Computed values

Formula & Space group & Case & Method & Remark & Result \\
\hline
hexagonal Pd$_2$InSb & P$\bar{6}$m2 & - & hybrid DFT (HSE06) & - & average DOS within approximately ±0.4 eV of the Fermi level 0.405 states/eV per atom \\
monoclinic AgNCO & P2$_1$/m & $\mathrm{Ge_{Ag}}$ defect, site fraction 1/8 & r²SCAN+rVV10 & - & a-axis lattice constant 3.259 Å; cell parameter along the b axis 6.470 Å; c 5.626 Å; ⟨d⟩ from the doped site to its 2 NNs 2.207 Å; atomic volume change ΔΩ/Ω$_0$ 3.021 % \\
rhombohedral Ca$_4$NiO$_6$ & R$\bar{3}$c & $\mathrm{Pt_{Ni}}$ defect, site fraction 1/4 & DFT (r2SCAN) & - & energy of substitution 0.67 eV \\
rhombohedral BaCa$_2$Mg$_2$In$_2$ & R$\bar{3}$m & $\mathrm{Sn_{In}}$ defect, site fraction 1/8 & vdW-DF-C09 & doubtful: it includes the strain energy of another functional's geometry & energy of substitution -0.85 eV \\
tetragonal Rb$_2$KInF$_6$ & I4/m & $\mathrm{Si_{In}}$ defect, site fraction 1/4 & hybrid DFT (HSE06) & - & calculated maximum bandgap in the neighbourhood of the Fermi energy 7.335 eV; calculated energy gap between occupied and unoccupied states 0.000 eV \\
orthorhombic CrSbS$_3$(001) & Pnma & 6.3 Å thin film & DFT (PBEsol) & - & IP 4.76 eV \\
MnRuRhGe & F-43m & - & DFT (PBEsol) & - & calculated electronic band gap 0.00 eV \\
tetragonal La$_4$CuZn & P4/mmm & - & DFT (r2SCAN) & - & a-axis lattice constant 3.781 Å; c 12.62 Å; density 6.302 g/cm^3; mean distance to the closest neighbouring atom 3.161 Å; shortest interatomic distance 3.126 Å \\